Computed values

F4Sn in I4/mmm, two-dimensional structure, 2 layers; r²SCAN+D3(BJ); mean nearest-neighbor separation: 1.942 Å; z_max − z_min of the atomic positions: 7.618 Å; mean interlayer distance: 3.885 Å
zinc-blende CdS in F-43m, (110) surface, 10.3 Å film; DFT-PBEsol; surface energy per unit area: 0.4 J/m^2
Al5GaN5P in P3m1, Hg-on-Al substitution (site 2 of 5), 1 in 15; DFT-PBEsol; DOS within ~0.4 eV of E_F: 0.029 states/eV per atom
(11-20) β-BiKS2 surface, 12.3 Å film; PET-MAD-S 1.6+D3(BJ) (machine-learned potential); surface energy per unit area: 0.5 J/m^2
As4In5N in Cm, neutral As monovacancy (site 3 of 4), 30-atom cell, from the pure elements; DFT-PBE; energy of formation: 1.9 eV
GaBP2 in R3m, neutral B vacancy, 28-atom cell; DFT-r2SCAN; computed max. energy gap near E_F: 0.938 eV; computed E_gap (HOMO-LUMO): 0.000 eV
Ag6InSn in P4/mmm, As-on-Sn substitution, 1 in 4; PET-MAD-S 1.6 (machine-learned potential); energy of substitution: 0.2 eV
AuNi2 in C2/m; DFT-PBE; E_form: 0.2 eV/atom